DFT results

Mo(110) (clean surface), surface Mo atom (bonded to 10 Mo, and to Cl of the adsorbate; level with the adsorbate-free surface's top heavy atom; one of 6 alike) beside reacted InCl3 (split into In (on Mo) and 3 × Cl (on Mo)), coverage = 0.89/nm2 / r²SCAN ΔSCF on r²SCAN+rVV10 geometries (remark: its lab check passed, but had no case like this; other products may be lower) / Fermi-referenced Mo 3d5/2 XPS binding energy calibrated to a single measured peak: 227.72 eV / Mo 3d5/2 chemical shift referenced to the substrate's own Mo 3d5/2 line: -0.17 eV / initial-state term of ΔEB(Mo 3d5/2) relative to the substrate line: -0.01 eV / final-state (screening) contribution to the Mo 3d5/2 binding energy shift from the substrate line: -0.16 eV